Computed values

Q: What does B3PW91 give for K3InH2F4 [C2/m]?
A: The theoretical minimum direct energy gap is 6.951 eV.

Q: What does B1WC give for Ti2Pt2InSb [#122]?
A: The theoretical minimum direct energy gap is 1.577 eV.